DFT results

## NH4B11O16(OH)2 (C2/c)
r2SCAN+rVV10 results
formation enthalpy: -2.2 eV atom⁻¹

## Hf2MoB2 (P4/mbm)
DFT (r2SCAN) results
formation enthalpy: -0.7 eV atom⁻¹

## RbTl5Br6 (C2/m)
r2SCAN+rVV10 results
formation enthalpy: -1.1 eV atom⁻¹

## ScIr2Ga4 (R-3m)
DFT (r2SCAN) results
formation enthalpy: -0.7 eV atom⁻¹

## K5AtO6 (C2/m)
DFT (r2SCAN) results
formation enthalpy: -1.3 eV atom⁻¹

## TaPd9In2 (P4/mmm)
DFT (r2SCAN) results
formation enthalpy: -0.5 eV atom⁻¹

## La5CoAu2N (Cmc21)
DFT (r2SCAN) results
formation enthalpy: -0.7 eV atom⁻¹

## Li3Sc3USe8 (R-3m)
DFT (r2SCAN) results
formation enthalpy: -1.7 eV atom⁻¹

## La3PN5 (I4/mcm)
DFT (r2SCAN) results
formation enthalpy: -1.4 eV atom⁻¹

## K3NaZn2F8 (P-3m1)
DFT (r2SCAN) results
formation enthalpy: -2.8 eV atom⁻¹

## EuHAsO4 (P2/c)
DFT (r2SCAN) results
formation enthalpy: -2.0 eV atom⁻¹

## Yb2Ag7 (Cmcm)
DFT (r2SCAN) results
formation enthalpy: -0.2 eV atom⁻¹

## Fr2NaGdBr6 (Fm-3m)
r2SCAN+rVV10 results
formation enthalpy: -2.1 eV atom⁻¹

## C18H12 (P21/c)
r2SCAN+rVV10 results
formation enthalpy: 0.1 eV atom⁻¹

## Ba2CaCu2HgO6 (P4/mmm)
r2SCAN+U results
formation enthalpy: -1.9 eV atom⁻¹

## Mg16ZnAl12 (I-43m)
DFT (r2SCAN) results
formation enthalpy: 0.0 eV atom⁻¹

## Cu2Co3O8 (P-1)
r2SCAN+U results
formation enthalpy: -0.9 eV atom⁻¹

## Y2RuZn (P4/mmm)
DFT (r2SCAN) results
formation enthalpy: -0.4 eV atom⁻¹

## MgInAl2 (P4mm)
DFT (r2SCAN) results
formation enthalpy: 0.1 eV atom⁻¹

## La2Co2Sn (C2/c)
DFT (r2SCAN) results
formation enthalpy: -0.3 eV atom⁻¹

## Ba4CaLa3Te8 (R-3m)
r2SCAN+rVV10 results
formation enthalpy: -2.0 eV atom⁻¹

## CsCu2NiCl8 (P-3)
r2SCAN+U+rVV10 results
formation enthalpy: -0.9 eV atom⁻¹

## Li2CeCoF8 (Cmmm)
r2SCAN+U results
formation enthalpy: -3.2 eV atom⁻¹

## Mg2InGa2 (P4/mbm)
DFT (r2SCAN) results
formation enthalpy: -0.1 eV atom⁻¹

## Y2Ni3Cu (P63/mmc)
DFT (r2SCAN) results
formation enthalpy: -0.3 eV atom⁻¹

## La2CoGaSb (P4/mmm)
r2SCAN+rVV10 results
formation enthalpy: -0.7 eV atom⁻¹

## Tb7NiI12 (R-3)
r2SCAN+rVV10 results
formation enthalpy: -1.4 eV atom⁻¹

## Ca4Te3S (P2/c)
r2SCAN+rVV10 results
formation enthalpy: -2.0 eV atom⁻¹

## L11 PtAg
DFT (r2SCAN) results
formation enthalpy: -0.1 eV atom⁻¹

## MgIrPtIn (F-43m)
DFT (r2SCAN) results
formation enthalpy: -0.5 eV atom⁻¹

## Tl2Cu3(SeO3)4 (P-1)
r2SCAN+U results
formation enthalpy: -0.9 eV atom⁻¹

## Ba3PtBi3 (C2/m)
r2SCAN+rVV10 results
formation enthalpy: -1.0 eV atom⁻¹